When PbSi2Ge3 (Cm) is calculated with GGA-PBE, the mean density of states in a window of roughly ±0.4 eV centred on EF is 0.111 states/eV per atom. When cubic C₃Hf₄N (Pm-3m) is calculated with GGA-PBE, the mean density of states in a window of roughly ±0.4 eV centred on EF is 0.177 states/eV per atom and the E_mix (ref. HfN and HfC, both Fm-3m) is -58.66 meV per atom. We ran GGA-PBEsol on tetragonal CSi₅ (I-4m2) and found that its mean density of states in a window of roughly ±0.4 eV centred on EF is 0.104 states/eV per atom. When rock-salt VC (Fm-3m) is calculated with optB88-vdW, the mean density of states in a window of roughly ±0.4 eV centred on EF is 0.552 states/eV per atom. We ran GGA-PBE on trigonal Si₂V (P3₁12) and found that its mean density of states in a window of roughly ±0.4 eV centred on EF is 0.472 states/eV per atom. When the neutral N vacancy (V_N) (next to 4 Nb and 2 Ti) in tetragonal N₄NbTi₃ (P4/mmm) (32-atom cell) is calculated with r²SCAN, the mean density of states in a window of roughly ±0.4 eV centred on EF is 0.428 states/eV per atom. We ran optB88-vdW on rhombohedral C₅Ta₄V (R-3m) and found that its mean density of states in a window of roughly ±0.4 eV centred on EF is 0.388 states/eV per atom. We ran GGA-PBE on a neutral As-on-Ni antisite (As_Ni) in hexagonal AsNi₂Sb (P-6m2) (32-atom cell) and found that its mean density of states in a window of roughly ±0.4 eV centred on EF is 0.561 states/eV per atom. When a B-on-C substitution (B_C) (site 1 of 2) in orthorhombic C₃GeSi₄ (Amm2) (16.7% B) is calculated with GGA-PBE, the mean density of states in a window of roughly ±0.4 eV centred on EF is 0.106 states/eV per atom. We ran GGA-PBEsol on orthorhombic NbSi₄Y (Amm2) and found that its mean density of states in a window of roughly ±0.4 eV centred on EF is 0.278 states/eV per atom. We ran PBE+D3(BJ) on a Ga-on-Sn substitution (Ga_Sn) (next to 3 S and 3 Te) in trigonal S₂SeSn₂Te (P3m1) (under +1% of biaxial strain in the (0001) plane (on the ordered crystal's own axes), 12.5% Ga) (remark: doubtful: the average over energy may be far from the value at the Fermi level itself, and can even change the other way) and found that its mean density of states in a window of roughly ±0.4 eV centred on EF is 0.206 states/eV per atom. When hexagonal Ge₃La₃Sc (P-6m2) is calculated with GGA-PBE, the mean density of states in a window of roughly ±0.4 eV centred on EF is 0.637 states/eV per atom. When A15 Nb3Ga (Pm-3n) is calculated with GGA-PBEsol, the mean density of states in a window of roughly ±0.4 eV centred on EF is 1.269 states/eV per atom. When a Zr-on-Ta substitution (Zr_Ta) in trigonal Se₄SnTa (P-3m1) (1 in 4) is calculated with rev-vdW-DF2, the mean density of states in a window of roughly ±0.4 eV centred on EF is 0.296 states/eV per atom. We ran GGA-PBEsol on hexagonal NW (P6₃mc) and found that its mean density of states in a window of roughly ±0.4 eV centred on EF is 0.679 states/eV per atom. We ran LAK on the neutral B self-interstitial (Bᵢ) in orthorhombic B₂Ru (Pmmn) (24-atom cell) and found that its mean density of states in a window of roughly ±0.4 eV centred on EF is 0.250 states/eV per atom. We ran GGA-PBEsol on the neutral Sn vacancy (V_Sn) in CSnZr₂ MAX phase (32-atom cell) and found that its mean density of states in a window of roughly ±0.4 eV centred on EF is 0.455 states/eV per atom. We ran GGA-PBEsol on monoclinic CoGe₃Ni₃Si (Pm) and found that its mean density of states in a window of roughly ±0.4 eV centred on EF is 0.339 states/eV per atom. When a Sn-on-Ti substitution (Sn_Ti) (site 2 of 2) in orthorhombic N₇Ti₄Zr₃ (Immm) (25% Sn) is calculated with DFT-LDA, the mean density of states in a window of roughly ±0.4 eV centred on EF is 0.363 states/eV per atom. When Pt substituting for Co (site 1 of 2) in TaWCo6 (P-6m2) (8.33% Pt) is calculated with vdW-DF2, the mean density of states in a window of roughly ±0.4 eV centred on EF is 0.760 states/eV per atom, the spin polarisation of the electronic states near the Fermi level is -12.23 %, the net magnetic moment of the simulation cell (spin only) is 4.122 μ_B and the maximum atom-resolved spin moment is 0.470 μ_B. We ran revTPSS on triclinic AlN₃Ti₂ (P-1) and found that its mean density of states in a window of roughly ±0.4 eV centred on EF is 0.262 states/eV per atom. When F substituting for O in Cu2OSe (P-4m2) (12.5% F) is calculated with DFT-LDA, the mean density of states in a window of roughly ±0.4 eV centred on EF is 0.415 states/eV per atom. We ran DFT-LDA on a neutral H interstitial in HfZr7N8 (C2/m) (32-atom cell) and found that its mean density of states in a window of roughly ±0.4 eV centred on EF is 0.319 states/eV per atom. We ran r²SCAN on a Na-on-Ca substitution (Na_Ca) in hexagonal CaPd₅ (P6/mmm) (under +1.6% of biaxial strain in the (0001) plane, 1 in 6) and found that its mean density of states in a window of roughly ±0.4 eV centred on EF is 0.787 states/eV per atom.